formula	system	theory	remark	E_seg vs. substitutional solute in bulk Al3Sc (E_seg < 0: segregation favored) [eV]
Co substituting for Sc at the Σ5 (310)[001] symmetric tilt grain boundary in L12 Al3Sc	substituting on the most compressed Sc site, one solute atom per 1.06 nm²	DFT-r2SCAN	not checked against measurements	-0.05